DFT results

* Li2NiN [#164]: DFT-r2SCAN formation energy -0.41 eV per atom
* RbYBeS3 [Cmcm]: r2SCAN+rVV10 formation energy -1.82 eV per atom
* KHgSbSe3 [#198]: r2SCAN+rVV10 formation energy -0.58 eV per atom
* TlH3S2 [#26]: r2SCAN+rVV10 formation energy -0.20 eV per atom
* KInP2S6 [#146]: r2SCAN+rVV10 formation energy -0.67 eV per atom
* Nb2CAs MAX phase: DFT-r2SCAN formation energy -0.75 eV per atom
* fluorite-type magnesium fluoride: r2SCAN+U formation energy -3.69 eV per atom; vs observed: MgF2 (sellaite, P42/mnm): formation enthalpy -1124.2 kJ/mol (298.15 K)
* ZnGa2GeN4 [Pmn21]: r2SCAN+rVV10 formation energy -0.56 eV per atom